DFT results

Crystal; Space group; System; Functional; Result
Zn2SiTe4; No. 82; -; HSEsol; E_form -0.4 eV atom⁻¹
MoAgO2F4; No. 12; -; r²SCAN+U; "theoretical density 4.24 g/cc; decomposition energy (negative if stable) 13 meV per atom"
Ga3Ir3MoTi2; No. 194; spin-restricted; GGA-PBE; "theoretical density 12.09 g/cc; energy of cohesion 5.74 eV atom⁻¹; electronic density of states at the Fermi level N(EF) 0.67 per eV per atom"
LuAsO4; I41/amd; -; r²SCAN; "theoretical density 6.91 g/cc; decomposition energy (negative if stable) -207 meV per atom; energy of cohesion 5.67 eV atom⁻¹"
gersdorffite-P213 (nickel arsenic sulfide); -; spin-restricted; r²SCAN; "modulus of rigidity (G) 67 GPa; Young's modulus E 168 GPa"
YLa2Cl9; No. 173; -; r²SCAN; magnetization M 0.0 μB/atom
Ir3MnC; No. 221; -; r²SCAN; "theoretical density 15.95 g/cc; energy of cohesion 6.29 eV atom⁻¹; electronic density of states at the Fermi level N(EF) 0.468 per eV per atom"
lanthanum sulfide chloride (LaSCl); No. 14; -; r²SCAN; "modulus of rigidity (G) 19 GPa; Young's modulus E 50 GPa"